Simulation summary

Task: estimate the LDA result for Nb₂NiSi₂ [C2/m, no. 12].
Answer: density of states N(E) averaged over approximately EF ± 0.4 eV 0.355 states/eV per atom